DFT results

* monoclinic BaAs2 (barium arsenide) [Pc], (010) surface: r2SCAN+rVV10 ionization energy 4.25 eV
* tetragonal HfTiSb (hafnium titanium antimonide) [I4/mmm], spin-orbit: if heavy: the Boltzmann equation for a metal (on r2SCAN's electron-phonon coupling, with PBEsol's spin-orbit correction) r2SCAN electron-phonon resistivity at 300 K, SOC-corrected where applicable 27.95 μΩ cm, ρph(300 K) along the most conductive axis 21.75 μΩ cm, maximum-to-minimum directional resistivity ratio 2.99, electron MFP at 300 K (r²SCAN, incl. SOC correction if any) 6.5 nm, τ_Drude (300 K, r2SCAN, SOC-corrected where applicable) 14.4 fs, line resistivity at 8 nm linewidth and 300 K (square cross-section, r2SCAN with any spin-orbit coupling correction) 39.4 μΩ cm
* orthorhombic CaW2B6 (calcium tungsten boride) [Immm], gap: HSE06: r2SCAN, with independent particles film thickness required to reach an optical density of 3 at 193 nm 57 nm, 193 nm refractive index (RI) of the film 2.19, 193 nm k value of the film 1.84
* orthorhombic SrTeO4 [Pbcn]: HSE06 (remark: without LO-TO splitting) highest Γ-point phonon frequency 807 cm-1